## Th4GeAs3 in Pm-3m
r²SCAN+rVV10 results
shear modulus G: 55 GPa
Young modulus: 141 GPa